Calculated properties

According to CCSD(T)//ωB97X-D3(BJ), the gas-phase ion-pair formation e⁻ + InBr3(NHMe2) → InBr2(NHMe2)⁺ + Br⁻ + e⁻ (remark: not checked against measurements) has a thermochemical onset at 0 K of 6.87 eV.